Computed values

gaseous AgBr, name: silver monobromide by binary-encounter-Bethe (BEB) theory on Hartree-Fock orbitals with an ωB97M-V threshold (remark: not checked against measurements; its ionization threshold is unsure; Hartree-Fock's electronic state may differ from DFT's) -> total electron-impact ionization cross section at 70 eV 9.81 Å², total electron-impact ionization cross section at 100 eV 9.36 Å², total electron-impact ionization cross section at 200 eV 7.38 Å², total electron-impact ionization cross section at 500 eV 4.39 Å², total electron-impact ionization cross section at 1000 eV 2.69 Å²
a-Ta$_2$O$_5$ with an OH site density of 4.7 sites/nm², 3-hexyne adsorbed, 1.27 nm² cell by ωB97M-V//r²SCAN+rVV10 (remark: not checked against measurements; one patch of a glass that a learned potential made; the slab has a lower form) -> ΔE$_{ads}$ for the molecularly adsorbed state (negative = stable) -1.00 eV
gas-phase reaction Li(dmap) + H2O → Li(OH) + Hdmap, dmap: 1-dimethylamino-2-propoxo by PBE0-D3(BJ) (remark: not checked against measurements; the saddle lies below the separated products; the reactants first form a complex; the barrier from the reactants' complex may be much higher) -> Δ‡H (one step, 298 K, from separated reactants) -91.5 kJ/mol, single-step activation entropy from isolated reactants at T = 298 K, p = 1 bar -153 J/(mol K)
H-passivated Si(001)-2×1, except at the reaction site, with a single subsurface Sb atom just below that site, reaction Si2H6(g) → SiH3* + SiH3* (dissociative adsorption) at the two atoms of one dimer (bare Si and bare Si), 2.36 nm² cell by transition-state theory on rev-vdW-DF2//r²SCAN+rVV10 (remark: r2SCAN+rVV10 missed its lab check on barriers; a lower path may exist) -> log10 of the rate constant in s⁻¹ from the adsorbed state at 800 °C 6.1, log10 of the rate constant in s⁻¹ from the adsorbed state at 1000 °C 7.0
TaN [P-6m2], WC-type structure, in compression along [0001], other stresses relaxed by DFT-PBEsol -> compressive Cauchy stress at a compressive strain of 12% 130.6 GPa, compressive Cauchy stress at a compressive strain of 14% 160.0 GPa, compressive Cauchy stress at a compressive strain of 16% 192.2 GPa, compressive Cauchy stress at a compressive strain of 18% 226.8 GPa, compressive Cauchy stress at a compressive strain of 20% 265.2 GPa
W(CO)$_6$ adsorbed on the hydroxylated monoclinic HfO$_2$ ($\bar{1}$11) surface (2.3 terminal OH/nm² and 2.3 bridging OH/nm²), coverage 0.76 per nm², intact by ωB97M-V//r²SCAN+rVV10 (remark: not checked against measurements; a bond of the surface opens) -> electronic adsorption energy ΔE$_{ads}$, exothermic negative -1.08 eV
adatom of silicon on the C54 TiSi$_2$(011) surface with silicon as the outermost layer, top atoms shifted to the lowest form found in the cut's own cell, with a the shortest axis and c the longest by r²SCAN + transition-state theory with r²SCAN vibrations (remark: this method missed its lab check on pure metals' adatoms; its lowest form is Si vacancy plus 2 × Si adatom; a lower path may exist; this form of the face wouldn't be stable in equilibrium) -> lg D$_{defect}$ (D in cm²/s, 300 °C, along [$\bar{1}$00]) -10.3
gaseous GaF3(OMe2), name: (dimethyl ether)trifluorogallium by binary-encounter-Bethe (BEB) theory on Hartree-Fock orbitals with an ωB97M-V threshold (remark: not checked against measurements) -> total electron-impact ionization cross section at 200 eV 10.4 Å², total electron-impact ionization cross section at 500 eV 6.85 Å², total electron-impact ionization cross section at 1000 eV 4.39 Å²
nitrogen substituting for oxygen in amorphous indium gallium oxide with In:Ga = 2:1, at an O site originally bonded to In at 2.12 Å, In at 2.15 Å, In at 2.24 Å, In at 2.26 Å by DFT (r2SCAN) (remark: a learned potential made the glass; not checked against measurements, and a related check on crystals missed; the RPA puts such levels lower in energy; one site in one model) -> E$_{CBM}$ - E(-1/+1) 0.21 eV
aqueous [VO(O2)(OH)2]⁻, roughly square pyramidal, singlet, ligand bound by 2 O; ligand, in any protonation state: peroxide by B3LYP-D4/C-PCM with 12 explicit outer waters -> average distance between V and the ligand's coordinating O 1.876 Å, mean V=O distance 1.605 Å, average V–O distance to the hydroxo ligands 1.807 Å, H-bond count with outer waters (solute as donor) 2, number of H-bonds accepted from outer-shell waters 5
gaseous ReI4, name: rhenium tetraiodide by r²SCAN-D4//ωB97X-D3(BJ) -> ΔE$_{elec}$ (doublet − quartet) 0.16 eV
amorphous In-Zn-O with In:Zn = 1:3, O atom (neighbours Zn at 1.88 Å (which has 4 O), Zn at 2.02 Å (5 O), Zn at 2.06 Å (4 O), In at 2.32 Å (4 O); 3.4 Å from the defect) at an O vacancy (charge 0; the missing O was bonded to 1 In and 3 Zn; nearest metals Zn at 1.7 Å, In at 1.9 Å, Zn at 1.9 Å, Zn at 2.2 Å and Zn at 3.0 Å) by LAK on r²SCAN geometries (remark: such values missed their lab check; a learned potential made the glass; it may ionize in a larger cell) -> ¹⁷O quadrupolar coupling constant C_Q -2.71 MHz, asymmetry parameter η of the electric field gradient tensor 0.47
the reaction SiF2I* → SiFI* + F* on Si-terminated PtSi(011) (axes b < a < c) by rev-vdW-DF2 (remark: this method missed its lab check) -> E$_a$ from the adsorbed reactant 0.57 eV
reaction Mo((CH3)3CN)2(CH3NCH2)(N(CH3)2)* → Mo((CH3)3CN)2(N(CH3)2)* + CH3NCH2* on Mo(111) by rev-vdW-DF2 (remark: this method puts whole depositions too far uphill) -> ΔE$_r$ (each adsorbed species calculated separately) -1.24 eV
gaseous GeMe2F2, name: difluorodimethylgermane by r²SCAN-D4//ωB97X-D3(BJ) (remark: not checked against measurements; the ion is at best metastable) -> anion vertical electron detachment energy (VEDE) 2.10 eV
second transition state in the aqueous cleavage of the Ge-Ge bond of GeH(OH)2-GeH3 (a cluster model of germanium) by F⁻, 3 further explicit waters, etchant at 1 mol/L, associative path; at this point: Ge-Ge breaks by ωB97M-V/SMD//B3LYP-D4 -> Wiberg bond index (WBI) for the Ge-Ge bond to the departing group 0.15, IAO-derived charge of the germanium center 1.50 e, IAO charge on the leaving Ge -0.36 e